DFT results

The reaction Y(CH3)* + 2 F* → Y vacancy + YF2(CH3)(g) at a top Y atom (originally bonded to 3 O and 3 F) on fluorinated (111) facet of bixbyite Y₂O₃ carrying 3.1 F per square nanometre (cell area 1.94 nm²) was studied in HSE06-D3(BJ)//r2SCAN+rVV10 (remark: not checked against measurements), where its energy required for desorption of the etch product equals 8.28 eV.